[harmonic transition-state theory on rev-vdW-DF2] the reaction BH2OC(CF3)(CHC(CF3)(O))* → hfac* + BH2* on Ru(0001), hfac: hexafluoroacetylacetonate (remark: this method missed its lab check on barriers; a lower, chelated state may have been missed): 200 °C forward rate constant, log10(k/s⁻¹) = 5.7, 300 °C forward rate constant, log10(k/s⁻¹) = 7.0, 400 °C forward rate constant, log10(k/s⁻¹) = 7.9
[harmonic transition-state theory on optB88-vdW//rev-vdW-DF2] (CH3)3CNH2* dissociation to (CH3)3CNH* + H* on Cl/Mo(110) with 8.0 Cl atoms/nm², surface cell area 1.12 nm² (remark: the same calculation in rev-vdW-DF2 missed its lab check on clean surfaces' barriers; the layer rearranges into a higher form than its reference, and a lower one may exist; may be too fast, as any rise to the separated fragments isn't counted): 200 °C forward rate constant, log10(k/s⁻¹) = 0.8, 300 °C forward rate constant, log10(k/s⁻¹) = 2.8, 400 °C forward rate constant, log10(k/s⁻¹) = 4.3, log10 of the reactive sticking probability at 300 °C, assuming no blocking by the layer = -11.2
[harmonic transition-state theory on RPBE//rev-vdW-DF2] surface reaction CH3CH2OH_ads → CH2CH2OH_ads + H_ads on Ir(111) with 7.8 × 10¹⁴ cm⁻² of preadsorbed CO, surface cell area 1.03 nm² (remark: the layer rearranges into a higher form than its reference, and a lower one may exist; the barrier may be too high, as the path starts above the reactants' lowest state; the reactant is unbound in this method, so this means little): 200 °C forward rate constant, log10(k/s⁻¹) = -5.2, 300 °C forward rate constant, log10(k/s⁻¹) = -2.2, 400 °C forward rate constant, log10(k/s⁻¹) = -0.1
[harmonic transition-state theory on rev-vdW-DF2] Ni(PF3)4* → Ni(PF3)3* + PF3* step on a mixed Al/Ni-terminated NiAl(110) slab carrying 2.4 co-adsorbed CH3 per nm², surface cell area 1.64 nm² (remark: this method missed its lab check on clean surfaces' barriers; may be too fast, as any rise to the separated fragments isn't counted): 200 °C forward rate constant, log10(k/s⁻¹) = 0.5, 300 °C forward rate constant, log10(k/s⁻¹) = 2.8, 400 °C forward rate constant, log10(k/s⁻¹) = 4.4, log10 of the reactive sticking probability at 300 °C, assuming no blocking by the layer = -10.3
[harmonic transition-state theory on optB88-vdW//rev-vdW-DF2] elementary step PF* → F* + P* on the (110) surface of tetragonal MoSi2 terminated by both Mo and Si (remark: the same calculation in rev-vdW-DF2 missed its lab check on barriers; the saddle is mainly another motion than the bond's breaking): 200 °C forward rate constant, log10(k/s⁻¹) = 10.8, 300 °C forward rate constant, log10(k/s⁻¹) = 11.1, 400 °C forward rate constant, log10(k/s⁻¹) = 11.3, log10 of the backward rate constant in site⁻¹ s⁻¹ at 300 °C and unit coverages = -1.1
[harmonic transition-state theory on RPBE//rev-vdW-DF2] the reaction SiClI3* → SiClI2* + I* on Si-terminated Mo5Si3(110): 200 °C forward rate constant, log10(k/s⁻¹) = 1.0, 300 °C forward rate constant, log10(k/s⁻¹) = 3.1, 400 °C forward rate constant, log10(k/s⁻¹) = 4.6, log10 of the backward rate constant in site⁻¹ s⁻¹ at 300 °C and unit coverages = -0.1, log10 of the reaction probability per incident gas molecule at 300 °C = -9.5
[harmonic transition-state theory on optB88-vdW//rev-vdW-DF2] the reaction CCO* → CO* + C* on Rh(100) (remark: the same calculation in rev-vdW-DF2 missed its lab check on barriers): 200 °C forward rate constant, log10(k/s⁻¹) = 7.6, 300 °C forward rate constant, log10(k/s⁻¹) = 8.5, 400 °C forward rate constant, log10(k/s⁻¹) = 9.1, log10 of the backward rate constant in site⁻¹ s⁻¹ at 300 °C and unit coverages = -0.7
[harmonic transition-state theory on rev-vdW-DF2] dissociation of adsorbed Al(CH2CHCH2)I into adsorbed AlI and CH2CHCH2 on the Al-terminated Ni2Al3(10-11) surface (remark: this method missed its lab check on barriers): 200 °C forward rate constant, log10(k/s⁻¹) = 5.0, 300 °C forward rate constant, log10(k/s⁻¹) = 6.5, 400 °C forward rate constant, log10(k/s⁻¹) = 7.6, log10 of the backward rate constant in site⁻¹ s⁻¹ at 300 °C and unit coverages = 4.5
[harmonic transition-state theory on optB88-vdW//rev-vdW-DF2] the reaction CH3CHOH* → CH3COH* + H* on Pt(111) (remark: the same calculation in rev-vdW-DF2 missed its lab check on barriers): 200 °C forward rate constant, log10(k/s⁻¹) = 8.4, 300 °C forward rate constant, log10(k/s⁻¹) = 9.2, 400 °C forward rate constant, log10(k/s⁻¹) = 9.7, log10 of the backward rate constant in site⁻¹ s⁻¹ at 300 °C and unit coverages = 4.9
[harmonic transition-state theory on RPBE//rev-vdW-DF2] Al(N(CH3)2)3* + CuI* → Al(N(CH3)2)3I* + Cu* over the η2-CuAl(001) surface terminated by Al and Cu (cell axes b < c < a) (remark: the barrier may be too low, as DFT didn't follow the whole path): base-10 logarithm of the per-site forward rate constant in s⁻¹ at 200 °C and unit coverages = -2.6, base-10 logarithm of the per-site forward rate constant in s⁻¹ at 300 °C and unit coverages = -0.1, base-10 logarithm of the per-site forward rate constant in s⁻¹ at 400 °C and unit coverages = 1.7, log10 of the backward rate constant in site⁻¹ s⁻¹ at 300 °C and unit coverages = 9.3
[harmonic transition-state theory on r2SCAN+rVV10//rev-vdW-DF2] decomposition of HI* to H* and I* on the (111) surface of NiSi2, Si-terminated and precovered with 6.9 I per nm², surface cell area 1.15 nm² (remark: the same calculation in rev-vdW-DF2 missed its lab check on clean surfaces' barriers; an adsorbed state may be short-lived): 200 °C forward rate constant, log10(k/s⁻¹) = 7.0, 300 °C forward rate constant, log10(k/s⁻¹) = 7.9, 400 °C forward rate constant, log10(k/s⁻¹) = 8.6
[harmonic transition-state theory on optB88-vdW//rev-vdW-DF2] the reaction Si3H8* → SiH3SiH2* + SiH3* on Si-terminated C54-TiSi2(111) precovered with 15.4 F per nm², 1.36 nm² cell (remark: the same calculation in rev-vdW-DF2 missed its lab check on clean surfaces' barriers; the surface itself rearranges; the layer rearranges into a lower form than its reference; an adsorbed state may be short-lived; it may split as it lands; the layer has a lower arrangement that the search missed; counts from the reactant's rearranged layer; the top may be too high, as its layer is in a higher form than the reactant's; may include a further rebuilding of the surface; only an estimate, as no saddle converged): 200 °C forward rate constant, log10(k/s⁻¹) = -21.3, 300 °C forward rate constant, log10(k/s⁻¹) = -15.8, 400 °C forward rate constant, log10(k/s⁻¹) = -12.0